{"compound": "CsClF6", "space_group": "R-3m", "method": "TASK", "remark": "doubtful", "mean electron effective mass [m_e]": 3.95}
{"compound": "C6H6N2OS2", "space_group": "P2_1, No. 4", "method": "HSE06+D3(BJ)", "theoretical band gap [eV]": 2.77}
{"compound": "Cu2MgCl4", "space_group": "C2, No. 5", "method": "GFN1-xTB (tight binding)", "volume [Å³/atom]": 23.2}
{"compound": "TaNiSi2", "space_group": "Cmcm, No. 63", "method": "HSE06", "density of states within about 0.2 eV of the Fermi level [states/eV per atom]": 0.361}